ωB97M-V//ωB97X-D3(BJ) gives the gas-phase abstraction Rh(EtCp)(CO)2 + H → Rh(cyclo[C(CH2CH2)CHCHCHCH])(CO)2 + H2 (remark: this method missed its lab check on transition metals' reaction enthalpies) a reaction enthalpy at 298 K of -8.0 kJ/mol, a Gibbs energy of reaction at 100 °C and 1 bar of -17.7 kJ/mol, a Gibbs energy of reaction at 200 °C and 1 bar of -20.8 kJ/mol, a Gibbs energy of reaction at 300 °C and 1 bar of -24.0 kJ/mol and a Gibbs energy of reaction at 400 °C and 1 bar of -27.4 kJ/mol.

r²SCAN+rVV10//rev-vdW-DF2 predicts that H adsorbed on the Ir(211) surface with 2.2 preadsorbed EtCp ligands per nm² (1.82 nm² of surface per periodic cell) (remark: the same calculation in rev-vdW-DF2 missed its lab check on clean surfaces; the clean surface's cell may differ in width) has a change in adsorption energy from the clean surface (positive if weaker) of 0.17 eV.

LAK on r²SCAN geometries predicts that an O atom (bonded to 1 In and 2 Ga at 1.86 to 2.08 Å) in a-InGaZnO (In:Ga:Zn = 1:2:1) (defect-free quenched configuration #6) (remark: such values missed their lab check; a learned potential made the glass) has a quadrupole coupling C_Q of ¹⁷O of 4.32 MHz.

PBEsol on rescaled r²SCAN geometries predicts that one oxygen atom introduced into the amorphous Ru46W28N26 structure (averaged over structural models, ZPE neglected) (remark: not checked against measurements; a site's energy may be too low, if the glass itself settled; a most stable site has a host atom moved to another place, and a lower one may have been missed; the glass itself settled at a site, which makes this unsure; a learned potential made the glass) has a solution energy at the most stable site (per atom, from triplet O2 gas) of -2.29 eV.

RPBE predicts that a dangling bond of N3≡Ga• type near the GaN(0001)/HfO2 interface (0.7 Å into the GaN from interface 1, the Ga face, (0001), of GaN against HfO2, total charge 0, reaction: Ga-H → bare Ga + H on a nearby anion) (remark: one path at one site in one model; the products have a lower arrangement; not checked against measurements) has a reverse barrier of 0.02 eV and a reaction energy (final less initial state) of 1.71 eV.

r2SCAN gives a vacancy of N in h-BN (space group P63/mmc) (net spin 0 μB at charge +1 and 1 μB at charge 0) (remark: such barriers missed their lab check, and real ones can be far lower) a classical capture barrier from the configuration-coordinate curves (hole capture at charge 0) of 1.18 eV and a Marcus capture barrier (hole capture at charge 0) of 1.43 eV.

rev-vdW-DF2 gives the reaction HfH(cyclo[CCHCHCHCH])Cp(NH)Cl* → HfH(cyclo[CCHCHCHCH])Cp(NH)* + Cl* on Hf/N-terminated HfN(100) (remark: this method puts whole depositions too far uphill) a reaction energy (each species adsorbed separately) of -0.09 eV.

LAK on r²SCAN geometries gives an H atom (of a hydroxyl; nearest O at 0.979 and 1.95 Å; its O has Ga at 1.82 Å (which has 4 O), In at 2.20 Å (4 O)) at interstitial H (charge -1; as a hydroxyl; nearest metals Ga at 2.4 Å, In at 2.8 Å, In at 3.0 Å, In at 3.2 Å and Ga at 3.2 Å) in a-InGaZnO (In:Ga:Zn = 3:2:1) (remark: such values missed their lab check, which had only other elements; a learned potential made the glass; it may ionize in a larger cell; metals trap two of the electrons, and in HSE06 such forms are almost never as stable as charge +1; includes a lasting rearrangement of the glass) a quadrupole coupling C_Q of ²H of 0.253 MHz and a field-gradient asymmetry η of 0.06.